Within r2SCAN+U, Cs3CaNp2O9 (P3m1) is found to have an average Bader volume of Cs of 28.7 Å^3, an average Bader volume of Ca of 12.8 Å^3, an average Bader volume of Np of 13.8 Å^3 and an average Bader volume of O of 14.5 Å^3. Within DFT (r2SCAN), orthorhombic intermetallic Y₆Ni₂Ru (Immm, orthorhombic) is found to have an average Bader volume of Y of 19.8 Å^3, an average Bader volume of Ni of 25.4 Å^3 and an average Bader volume of Ru of 38.8 Å^3. orthorhombic intermetallic HfTa₂Ru (Immm, orthorhombic) was studied in DFT (r2SCAN), where its average Bader volume of Hf equals 13.8 Å^3, its average Bader volume of Ta equals 17.5 Å^3 and its average Bader volume of Ru equals 21.2 Å^3. trigonal LuSnSbO₆ (P312, trigonal) was studied in DFT (r2SCAN), where its average Bader volume of Lu equals 12.4 Å^3, its average Bader volume of Sn equals 9.8 Å^3, its average Bader volume of Sb equals 8.9 Å^3 and its average Bader volume of O equals 13.9 Å^3.